Calculated properties

compound  system  method  remark  result
OH-terminated amorphous Al2O3 (7.2 OH nm⁻²)  reaction OH* + CF3C2H4SH → C3H4F3S* + H2O, 1.11 nm² cell  r2SCAN+rVV10  not checked against measurements; one patch of a glass that a learned potential made; the slab has a lower form  reaction energy (from the separated reactants to the adsorbed products) -0.95 eV; reaction energy (from the separated reactants to the separated products) 0.01 eV; desorption energy of the gaseous product 0.95 eV
CH3N(CH3)CHCH2* dissociation to CH3N(CH3)CCH2* + H* on the NiAl(110) surface exposing both Al and Ni  -  rev-vdW-DF2  not checked against measurements  reaction energy (each species adsorbed separately) 0.07 eV
CH3CO(ads) → CH2CO(ads) + H(ads) on the Ru(10-15) surface  -  RPBE//rev-vdW-DF2  not checked against measurements  reaction energy (each species adsorbed separately) 0.03 eV
NHN(ads) → NH(ads) + N(ads) on the Ir(111) surface  -  RPBE//rev-vdW-DF2  not checked against measurements  reaction energy (each species adsorbed separately) -1.02 eV
clean W(110) surface  reaction [I]* + HfCl4 → Cl* + [I]HfCl3 at a full inhibitor layer of iodoethane (bound by EtI → C2H4* + I* + ½ H2; 2.7 per nm²), 1.48 nm² cell  r2SCAN+rVV10  not checked against measurements  reaction energy (from the separated reactants to the separated products) 0.92 eV
*SiH4 → *SiH3 + *H on (CH3)3CN*-precovered Mo(110), 1.7 (CH3)3CN* nm⁻²  1.75 nm² cell  r2SCAN+rVV10//rev-vdW-DF2  not checked against measurements; an adsorbed state may be short-lived; it may split as it lands  reaction energy (each species adsorbed separately) -0.40 eV
splitting of chemisorbed or physisorbed Si(CH3)2 into SiCH3* + CH3* on aluminum-terminated θ-CuAl2(001)  -  optB88-vdW//rev-vdW-DF2  not checked against measurements  reaction energy (each species adsorbed separately) 0.01 eV
methylated a-SiO2 representing SiOCH, with surface densities of 2.8 nm⁻² for Si-CH3 and 1.4 nm⁻² for OH  reaction O-H* + Ru(C6H6)(chd) → O-Ru(C6H6)(chd·H)* (Ru(C6H6)(chd) = (benzene)(1,3-cyclohexadiene)ruthenium) at a full inhibitor layer of acetic acid (bound by AcOH + OH* → C2H3O2* + H2O; 0.7 per nm²), 1.45 nm² cell  optB88-vdW//r2SCAN+rVV10  not checked against measurements; one patch of a glass that a learned potential made; the slab may have a lower form  reaction energy (from the separated reactants to the adsorbed products) 0.34 eV
amorphous Si3N4 with 4.3 NH2 and 4.3 NH per nm²  reaction [C4H10O3Si]H* + HfCp(NMe2)3 → [C4H10O3Si]Hf(C5H5)(NMe2)2* + HNMe2 (HfCp(NMe2)3 = (cyclopentadienyl)tris(dimethylamido)hafnium) at a full inhibitor layer of butyltrihydroxysilane (bound by Si(nBu)(OH)3 + NH2* → SiC4H11O3* + NH3; 3.4 per nm²), 1.16 nm² cell  HSE06-D3(BJ)//r2SCAN+rVV10  not checked against measurements; its edge-sharing tetrahedra may be unusually reactive; one patch of a glass that a learned potential made; the slab has a lower form  reaction energy (from the separated reactants to the adsorbed products) -0.21 eV
CH3OH* fragmentation step giving CH3* + OH* on an Rh(111) slab  -  RPBE//rev-vdW-DF2  not checked against measurements  reaction energy (each species adsorbed separately) 0.23 eV
bare Si(100) slab with buckled Si–Si dimers in p(2×2) periodicity  reaction PH3 → PH2* + H*, 1.18 nm² cell  r2SCAN+rVV10  not checked against measurements  reaction energy (from the separated reactants to the adsorbed products) -2.26 eV
dissociation of adsorbed TiF into adsorbed Ti and F on the Al-terminated γ-TiAl(110) surface  -  RPBE//rev-vdW-DF2  this method puts whole depositions too far uphill; may include the slab's own magnetism  reaction energy (each species adsorbed separately) 0.93 eV
reaction Nb(CH3NCH2)(N(CH3)2)* → Nb(N(CH3)2)* + CH3NCH2* on Si-terminated NbSi2(10-12)  -  RPBE//rev-vdW-DF2  this method puts whole depositions too far uphill  reaction energy (each species adsorbed separately) -0.06 eV
SiClI2_ads → SiI2_ads + Cl_ads on silicon-terminated tetragonal MoSi2(112)  -  r2SCAN+rVV10//rev-vdW-DF2  not checked against measurements; a pose with a barely broken bond is lower  reaction energy (each species adsorbed separately) -0.47 eV
amorphous WO3 with an OH density of 4.1 nm⁻², as a model of native W oxide  reaction O-H* + hexyne → O-(hexyne·H)* (hexyne = 3-hexyne), 1.46 nm² cell  r2SCAN+rVV10  not checked against measurements; one patch of a glass that a learned potential made  reaction energy (from the separated reactants to the adsorbed products, with the surface annealed) -1.81 eV
CH3OH* dissociation to CH2OH* and H* on the Mo/N termination of β-Mo2N(001)  -  RPBE//rev-vdW-DF2  not checked against measurements; the program warned about an electronic state  reaction energy (each species adsorbed separately) 0.09 eV